Task: estimate the r²SCAN+rVV10 result for a RuAl/HfO2/RuAl capacitor (polar Pca2_1 (001) film, (110) electrodes, short-circuited) (8 cation planes thick, CsCl-type RuAl strained to fit the film, abrupt single-domain model, polarization counted from cubic fluorite, polarized from bottom to top, with one O moved from the film's outermost layer into the electrode at the top interface, one per 79 Å², neutral cell) (remark: not checked against measurements).
Answer: distance from the emptied site to the nearest Ru (after relaxation) 2.38 Å, distance from the emptied site to the nearest O (after relaxation) 1.90 Å, distance from the emptied site to the nearest Hf (after relaxation) 1.62 Å, distance from the moved O to the nearest Ru (after relaxation) 2.06 Å and distance from the moved O to the nearest Al (after relaxation) 1.85 Å